PET-MAD-S 1.6 (machine-learned potential) run on HgMg₃S₆Zn₂ [P1], ordered P1 structure with 47% unlike-atom pairs finished: total energy minus that of the Cm configuration in which 33% of pairs are unlike = 0.809 meV/atom
HSE06 run on AsIn₃NSb [Cm], ordered Cm structure with 56% unlike-atom pairs (remark: doubtful: it includes the strain energy of another functional's geometry) finished: total energy minus that of the Cm configuration in which 33% of pairs are unlike = -46.22 meV/atom